At the PBEsol on r2SCAN geometries level, In substituted at the Mo position in non-crystalline MoN (averaged over sites) (remark: not checked against measurements; a learned potential made the glass; other atoms move most in some hops; some hops end in hardly any well; sites were chosen for an easy hop of the host's atom) shows a migration barrier into a neighboring Mo vacancy of 0.56 eV.